compound	symmetry	functional	result
Ir1 Mg4 Ru1 Si2	P6̄m2	r2SCAN	density of states at the Fermi energy including spin-orbit interaction 0.44 per eV per atom; cohesive energy per atom with spin-orbit coupling (SOC) 4.06 eV/atom
ordered Zr₂.₅Ti₂.₅Sn₃	Amm2	r2SCAN	density of states at the Fermi energy including spin-orbit interaction 0.60 per eV per atom
Ce1 Rb2 Sn1 Te4	P2/m	r2SCAN+rVV10	density of states at the Fermi energy including spin-orbit interaction 0.58 per eV per atom
BaHf2F11	Ibam	r2SCAN	density of states at the Fermi energy including spin-orbit interaction 0.84 per eV per atom
Al6 Hf2 Sc1	P6/mmm	r2SCAN	density of states at the Fermi energy including spin-orbit interaction 0.33 per eV per atom; cohesive energy per atom with spin-orbit coupling (SOC) 4.61 eV/atom
Pt4 Rh3 Ta2	C2/m	r2SCAN	density of states at the Fermi energy including spin-orbit interaction 0.98 per eV per atom; cohesive energy per atom with spin-orbit coupling (SOC) 6.31 eV/atom
FrPbSn	P4/nmm	r2SCAN	density of states at the Fermi energy including spin-orbit interaction 0.29 per eV per atom
Au6 Ge2 Mg1	C2/m	r2SCAN	density of states at the Fermi energy including spin-orbit interaction 0.28 per eV per atom
Pt2 Ti3 V3	Pmm2	r2SCAN	density of states at the Fermi energy including spin-orbit interaction 0.56 per eV per atom; cohesive energy per atom with spin-orbit coupling (SOC) 5.38 eV/atom
Ta2 Te1	C2/m	r2SCAN	density of states at the Fermi energy including spin-orbit interaction 0.40 per eV per atom
Au2 In1 La3	P4/mmm	r2SCAN	density of states at the Fermi energy including spin-orbit interaction 0.76 per eV per atom
Ag2 Au8 Rh1	C2/m	r2SCAN	density of states at the Fermi energy including spin-orbit interaction 0.36 per eV per atom
Ir1 Sc2 Si1	P2₁/m	r2SCAN	density of states at the Fermi energy including spin-orbit interaction 0.46 per eV per atom; cohesive energy per atom with spin-orbit coupling (SOC) 5.69 eV/atom
Am2Se2S	Cmcm	r2SCAN+rVV10	density of states at the Fermi energy including spin-orbit interaction 1.21 per eV per atom
platinum dibismuthide	P31m	r2SCAN+rVV10	density of states at the Fermi energy including spin-orbit interaction 0.28 per eV per atom
Au1 Bi1 Pd4	C2/m	r2SCAN	density of states at the Fermi energy including spin-orbit interaction 0.45 per eV per atom